Calculated properties

| Compound | Case | Functional | Remark | Initial mean ICOHP of intact Rh–Rh backbonds, surface Rh later bonded to 1 added O [eV] | Post-modification mean ICOHP of surviving Rh-Rh back bonds at surface Rh bonded to 1 added O [eV] |
|---|---|---|---|---|---|
| Rh(111) slab, initially bare, with O surface coverage of 1.3 atoms per square nanometre | lateral cell area of 0.75 nm² | r2SCAN+rVV10 | from a provisional projection; its electronic state is in doubt; r2SCAN+rVV10's magnetism here may be an artefact | -1.27 | -1.09 |